Compound	System	Functional	Result
gaseous SnMe3(NSi2H6)	name: (disilylamido)trimethyltin	ωB97M-V//ωB97X-D3(BJ)	N 2p contribution to the orbital from which the electron is removed in vertical ionisation 63 %; H 1s contribution to the orbital from which the electron is removed in vertical ionisation 22 %; C 2p contribution to the orbital from which the electron is removed in vertical ionisation 11 %; root-mean-square orbital radius r_rms of the electron removed by vertical ionization 2.0 angstrom
gaseous Nb(NtBu)H3	name: (tert-butylimido)trihydridoniobium	ωB97M-V//ωB97X-D3(BJ)	N 2p contribution to the orbital from which the electron is removed in vertical ionisation 50 %; Nb 4d contribution to the orbital from which the electron is removed in vertical ionisation 24 %; C 2p contribution to the orbital from which the electron is removed in vertical ionisation 15 %; H 1s contribution to the orbital from which the electron is removed in vertical ionisation 7 %; root-mean-square orbital radius r_rms of the electron removed by vertical ionization 1.7 angstrom
gaseous Ta(NtBu)(NEtMe)3	name: (tert-butylimido)tris(ethylmethylamido)tantalum (TBTEMT)	ωB97M-V//ωB97X-D3(BJ)	N 2p contribution to the orbital from which the electron is removed in vertical ionisation 75 %; H 1s contribution to the orbital from which the electron is removed in vertical ionisation 15 %; C 2p contribution to the orbital from which the electron is removed in vertical ionisation 4 %; root-mean-square orbital radius r_rms of the electron removed by vertical ionization 2.2 angstrom
gaseous PMe2(NEt2)	name: (diethylamino)dimethylphosphine	ωB97M-V//ωB97X-D3(BJ)	N 2p contribution to the orbital from which the electron is removed in vertical ionisation 65 %; C 2p contribution to the orbital from which the electron is removed in vertical ionisation 18 %; H 1s contribution to the orbital from which the electron is removed in vertical ionisation 8 %; root-mean-square orbital radius r_rms of the electron removed by vertical ionization 1.7 angstrom